near-interface Ge dangling bond with three Ge back-bonds at GeO2/Ge(001), 1.5 Å into the Ge from interface 2, total charge 0, reaction: Ge-H → bare Ge + H in a nearby bond / RPBE (remark: one path at one site in one model; may include a change elsewhere in the stack; the products have a lower arrangement; not checked against measurements) / reaction energy (final less initial state) 0.92 eV
near-interface regular Ga–O bond, a-HfO2 on a-InGaZnO4, 1.4 Å into the amorphous InGaZnO4 from interface 1, total charge 0, reaction: among the atoms of Ga-O + HF, a step that breaks Ga-O, In-O, In-O, In-O, In-F, In-O, In-O, Zn-O, Zn-O, O-Hf, O-Hf and Hf-O and forms Ga-F, Ga-O, Ga-O, Ga-O, In-O, In-O, In-O, In-O, Zn-O, O-Hf, Hf-O, Hf-O and Hf-H / HISS (remark: one path at one site in one model; may include a change elsewhere in the stack; not checked against measurements) / reaction energy (final less initial state) 1.24 eV
an N dangling bond (backed by three Ga) near the interface of Si3N4 on the polar faces of GaN, 0.8 Å into the GaN from interface 2, the N face, (000-1), of GaN against Si3N4, total charge 0, reaction: N-H + H′2 → N-H′ + HH′ / r2SCAN+rVV10 (remark: one path at one site in one model; an end point may not be fully relaxed; the path dips below its start; not checked against measurements) / reaction energy (final less initial state) 0.00 eV
O vacancy in the near-interface region of crystalline monoclinic HfO2(001) on amorphous SiO2, 2.2 Å into the amorphous SiO2 from interface 1, total charge 0, reaction: Si-Si + H2O → Si-OH + H-Si / HSE06 (remark: one path at one site in one model; an end point may not be fully relaxed; not checked against measurements) / reaction energy (final less initial state) -0.95 eV
Si dangling bond with two C back-bonds and one N back-bond near the nitridated SiO2/4H-SiC(11-20) interface, 0.6 Å into the 4H-SiC from interface 2, total charge 0, reaction: Si• + H2 → Si-H + H / HSE06 (remark: one path at one site in one model; the end was held apart, and is no minimum; this method missed its lab check) / reaction energy (final less initial state) 0.49 eV
a regular Si-Si bond near the interface of nitrided SiO2 on Si(001), 1.2 Å into the Si from interface 1, total charge 0, reaction: Si-Si + HCl → Si-Cl + H-Si / RPBE (remark: one path at one site in one model; not checked against measurements) / reaction energy (final less initial state) 0.47 eV
near-interfacial nitrogen vacancy in the Si2N2O/Si(001) system, 4.3 Å into the amorphous Si2N2O from interface 1, total charge +1, reaction: among the atoms of the N vacancy + H2, a step that breaks Si-Si and H-H and forms N-Si, Si-H, Si-H and Si-H / r2SCAN (remark: one path at one site in one model; the H2 is bound to the site; not checked against measurements) / reaction energy (final less initial state) -0.98 eV
a regular Zn-O bond near the interface of amorphous SiO2 on amorphous InGaZnO4, 0.6 Å into the amorphous SiO2 from interface 1, total charge 0, reaction: among the atoms of Zn-O + NH3, a step that breaks In-O, In-O, Zn-O, Zn-O, Zn-O, Si-N and N-H and forms In-O, Zn-N, Zn-O, Zn-N and O-H / r2SCAN+rVV10 (remark: one path at one site in one model; may include a change elsewhere in the stack; not checked against measurements) / reaction energy (final less initial state) 2.31 eV
regular O atom near the a-Al2O3/a-InGaZn4O7 interface, 1.3 Å into the amorphous Al2O3 from interface 2, total charge +1, reaction: O-H → H on another O, sought towards the channel's middle / r2SCAN (remark: one path at one site in one model; the reactants have a lower arrangement; the products have a lower arrangement; not checked against measurements) / reaction energy (final less initial state) -0.07 eV
regular Si-O bond near the interface of orthorhombic Hf0.5Zr0.5O2(100) on amorphous SiO2, 0.6 Å into the amorphous SiO2 from interface 1, total charge 0, reaction: among the atoms of Si-O + H2O, a step that breaks Hf-O, Hf-O and O-H and forms Hf-O and O-H / RPBE (remark: one path at one site in one model; not checked against measurements) / reaction energy (final less initial state) 1.55 eV
N dangling bond (backed by two Si) near the interface of nitrided SiO2 on Si0.75Ge0.25(110) strained to Si, 0.3 Å into the amorphous SiO2 from interface 2, total charge +1, reaction: N-H + H in a bond of the channel → bare N + H2 / r2SCAN (remark: one path at one site in one model; not checked against measurements) / reaction energy (final less initial state) 0.44 eV
near-interfacial oxygen vacancy in the Si4O5N2/Si(001) system, 0.3 Å into the amorphous Si4O5N2 from interface 1, total charge 0, reaction: Si-Si + H2O → Si-OH + H-Si / r2SCAN+rVV10 (remark: one path at one site in one model; an end point may not be fully relaxed; the path dips below its start; the path dips below its end; not checked against measurements) / reaction energy (final less initial state) -0.37 eV
Si dangling bond back-bonded to two Si and one O near the HfO2/Si(001) interface, 0.6 Å into the Si from interface 2, the lower (001) face of Si against HfO2, total charge 0, reaction: Si-H + H′2 → Si-H′ + HH′ / HISS (remark: one path at one site in one model; the reactants have a lower arrangement; the products have a lower arrangement; the same calculation in HSE06 missed its lab check) / reaction energy (final less initial state) 0.25 eV
As dangling bond, one As, one Ga and one In backbond, near the Al2O3/In0.5Ga0.5As(001) interface with As-terminated In0.5Ga0.5As, 1.4 Å into the In0.5Ga0.5As from interface 2, the lower As-terminated (001) face of In0.5Ga0.5As against Al2O3, total charge 0, reaction: among the atoms of As• + H2O, a step that breaks O-H and forms As-H / LC-ωPBE (remark: one path at one site in one model; the reactants have a lower arrangement; not checked against measurements) / reaction energy (final less initial state) -0.19 eV
N3≡Ga• dangling bond near the SiO2/GaN polar-face interfaces, 0.7 Å into the GaN from interface 1, the Ga face, (0001), of GaN against SiO2, total charge 0, reaction: among the atoms of Ga• + HF, a step that breaks N-Ga, Ga-F and O-H and forms Ga-H, Ga-F and Ga-O / HSE06 (remark: one path at one site in one model; not checked against measurements) / reaction energy (final less initial state) 1.37 eV
regular Si-O bond near the interface of HfO2/SiO2 on Si(001), 1.7 Å into the amorphous SiO2 from interface 1, the upper (001) face of Si against SiO2, total charge 0, reaction: among the atoms of Si-O + H2O, a step that breaks Hf-O and O-H and forms O-H and Si-O / r2SCAN+rVV10 (remark: one path at one site in one model; not checked against measurements) / reaction energy (final less initial state) 2.38 eV